rock-salt strontium monotelluride(210) surface (space group Fm3̄m), a half layer of SrTe termination above SrTe by r2SCAN+rVV10 -> calculated gap at face 1.96 eV
Al₂SrSe₄ (space group Cccm), Br dopant on a Se site, site 8l at 0.24 0.92 0 by r2SCAN+rVV10 with HSE06 band edges (remark: further charges may be stable) -> zero phonon line (hole capture at charge -1) 2.77 eV, relaxation energy (hole capture at charge -1) 1.44 eV, mean phonon energy (hole capture at charge -1) 23 meV, lower bound on the Huang Rhys factor (hole capture at charge -1) 63.0, classical barrier to nonradiative capture (hole capture at charge -1) 0.30 eV, emission peak if radiative (hole capture at charge -1) 1.32 eV
CuYOSe(001) surface (space group P4/nmm), a half layer of Cu termination above Se by r²SCAN -> outer atoms move out from slab middle (Cu) -0.91 Å
cadmium oxyorthosilicate (space group P4/nmm), Si vacancy by r2SCAN with HSE06 band edges (remark: further charges may be stable) -> unpaired electrons (charge +4) 4, unpaired electrons (charge +3) 3, unpaired electrons (charge +2) 2, unpaired electrons (charge +1) 1, unpaired electrons (charge 0) 0.00, unpaired electrons (charge -2) 0.00